formula & space group & system & functional & remark & result \\
\hline
Pd2Fe & I4/mmm, tetragonal & dilute solid solution of tantalum & DFT-r2SCAN & it replaces Fe & dissolution energy at saturation 0.61 eV; volume change of the host lattice 4.8 Å³ per solute atom; magnetic moment m of the solute -0.3 μB \\
ScRh6P4 & P-6 & dilute Si solute & DFT-r2SCAN & it replaces P & dissolution energy at saturation -0.49 eV; volume change of the host lattice 0.4 Å³ per solute atom \\
MoTe2 & P21/m & dilute Ta solute & r2SCAN+rVV10 & it replaces Mo & dissolution energy at saturation -0.05 eV; volume change of the host lattice 2.6 Å³ per solute atom \\
InPt5P & P4/mmm, tetragonal & dilute solid solution of barium & DFT-r2SCAN & it replaces In & dissolution energy at saturation 3.20 eV; volume change of the host lattice 14.0 Å³ per solute atom \\